{"compound": "LiZn₅O₃F₅", "space_group": "R3m", "method": "DFT (PBEsol)", "electron effective mass m* [mₑ]": 0.33}
{"compound": "Hf2ZrS6", "space_group": "C2/m", "system": "+1% biaxial strain in the (001) plane", "method": "PBE+D3(BJ)", "remark": "doubtful", "electron effective mass m* [mₑ]": 0.63}
{"compound": "ordered Ge₀.₂₅Si₀.₇₅O₂", "space_group": "Cmmm", "system": "+1.5% equibiaxial strain in (001)", "method": "DFT (PBEsol)", "electron effective mass m* [mₑ]": 0.41}
{"compound": "Ba3ZrPbSnO9", "space_group": "Amm2", "method": "DFT (PBEsol)", "electron effective mass m* [mₑ]": 0.24}
{"compound": "SnHfO₃", "space_group": "R3̄", "system": "-4.5% equibiaxial strain in (0001)", "method": "rev-vdW-DF2", "electron effective mass m* [mₑ]": 0.98}
{"compound": "Cu6Hg3As4S12", "space_group": "R3", "system": "+1.5% uniaxial strain along [0001], other dimensions held", "method": "DFT (PBE)", "remark": "doubtful: the gap is so narrow that the bands may be inverted", "electron effective mass m* [mₑ]": 0.07}
{"compound": "TaNSe", "space_group": "C2/m", "method": "SCAN", "electron effective mass m* [mₑ]": 0.78}
{"compound": "CaZnSSe", "space_group": "P3m1", "method": "rSCAN", "electron effective mass m* [mₑ]": 0.22}
{"compound": "MgZnTe2", "space_group": "P3m1", "system": "+1.2% biaxial strain in the (0001) plane", "method": "PBE+D3", "electron effective mass m* [mₑ]": 0.12}
{"compound": "ZrGeO4", "space_group": "P-4m2", "method": "DFT (PBE)", "electron effective mass m* [mₑ]": 0.26}
{"compound": "ordered Ba₀.₅Ca₀.₅FCl", "space_group": "P4mm", "method": "DFT (LDA)", "electron effective mass m* [mₑ]": 0.56}
{"compound": "MoS₂", "system": "two-dimensional structure, -0.5% uniaxial strain along the shortest lattice vector", "method": "non-SCC DFTB+LJ (tight binding)", "electron effective mass m* [mₑ]": 0.59}
{"compound": "ordered RbTa₀.₅Nb₀.₅O₃", "space_group": "Pmm2", "system": "under 20 GPa pressure", "method": "DFT (PBE)", "electron effective mass m* [mₑ]": 0.38}
{"compound": "Si₂CO₆", "space_group": "C2", "system": "-0.5% equibiaxial strain in (001)", "method": "DFT (LDA)", "electron effective mass m* [mₑ]": 0.54}
{"compound": "Al₃P₂As", "space_group": "P3m1", "method": "DFT (PBEsol)", "electron effective mass m* [mₑ]": 0.32}
{"compound": "ScTaO₄", "space_group": "I4₁/a", "system": "shear strain of +3.38% between the [110] and [001] directions", "method": "DFT (r2SCAN)", "electron effective mass m* [mₑ]": 2.38}
{"compound": "ordered Mg₀.₂₅Zn₀.₇₅O", "space_group": "Pm", "system": "-0.75% equibiaxial strain in (010)", "method": "DFT (r2SCAN)", "electron effective mass m* [mₑ]": 0.24}
{"compound": "ordered Ge₁.₅Si₁.₅N₄", "space_group": "Pm", "system": "+2% [001] uniaxial strain, lateral dimensions fixed", "method": "DFT (PBE)", "electron effective mass m* [mₑ]": 0.35}
{"compound": "ZrSiC₂", "space_group": "R3m", "method": "DFT (PBE)", "electron effective mass m* [mₑ]": 0.49}
{"compound": "ordered In₀.₅Ga₀.₅N", "space_group": "Cm", "method": "DFT (PBE)", "electron effective mass m* [mₑ]": 0.05}
{"compound": "ordered W₀.₅Mo₀.₅S₂", "space_group": "Pm", "system": "+1% biaxial strain in (001), no Poisson relaxation", "method": "DFT (LDA)", "remark": "doubtful", "electron effective mass m* [mₑ]": 0.59}
{"compound": "Sb2CO5", "space_group": "Imm2", "method": "DFT (LDA)", "electron effective mass m* [mₑ]": 0.54}
{"compound": "Ca₂F₃Cl", "space_group": "R3m", "method": "DFT (r2SCAN)", "electron effective mass m* [mₑ]": 0.62}
{"compound": "ordered In₀.₅Ga₀.₅S₀.₁₂₅Se₀.₈₇₅", "space_group": "Pm", "system": "+1.2% uniaxial deformation along [010]", "method": "r²SCAN+D3(BJ)", "electron effective mass m* [mₑ]": 0.15}
{"compound": "GaAlN2", "space_group": "P3m1", "method": "optB88-vdW", "electron effective mass m* [mₑ]": 0.24}
{"compound": "Ba₂MgF₆", "space_group": "P3̄m1", "system": "at the lattice parameters of Pb₂MgF₆", "method": "DFT (PBE)", "electron effective mass m* [mₑ]": 0.49}
{"compound": "B4N3P", "space_group": "Cm", "system": "-0.75% biaxial strain in the (001) plane", "method": "GFN1-xTB (tight binding)", "electron effective mass m* [mₑ]": 1.72}
{"compound": "delafossite CuRhO₂", "space_group": "R3̄m", "method": "DFT (r2SCAN)", "electron effective mass m* [mₑ]": 0.55}
{"compound": "Pb₂SnTiO₆", "space_group": "Fm3̄m", "method": "DFT (PBEsol)", "electron effective mass m* [mₑ]": 0.28}
{"compound": "ordered Ti₀.₅Hf₀.₅C", "space_group": "R3m", "method": "DFT (LDA)", "remark": "doubtful: the gap is so narrow that the bands may be inverted", "electron effective mass m* [mₑ]": 0.73}
{"compound": "Li4TeO5", "space_group": "P-1", "system": "-1.5% biaxial strain in the (010) plane", "method": "PW91", "electron effective mass m* [mₑ]": 0.69}
{"compound": "MgPbSn₂O₆", "space_group": "R3", "method": "DFT (PBE)", "electron effective mass m* [mₑ]": 0.69}